Simulation summary

Within DFT (PBE), a two-dimensional (2D) nanosheet of InSbSTe2 (remark: doubtful: it includes the strain energy of another functional's geometry) is found to have a ΔHf of -0.16 eV per atom.
Within DFT (PBE), WMo2VSe8 [No. 25] (remark: doubtful) is found to have a density of states within about 0.4 eV of the Fermi energy of 0.283 states/eV per atom.
CsAu3O2 [No. 164] ((10-10)-plane biaxial strain: -0.75%) was studied in DFT (PBE), where its V/N equals 28.7 Å³/atom.
Within PBE+U, Ba3VRh2O9 [No. 194] is found to have a V/N of 13.4 Å³/atom.